CsSnF3 [R3c]
functional: r2SCAN
electronic dielectric constant: 2.56
lowest optical phonon frequency ω_opt(Γ): 54 cm-1
highest zone-centre phonon wavenumber with the longitudinal-optical (LO) correction: 479 cm-1
mean wavenumber of the polar vibrational modes: 96 cm-1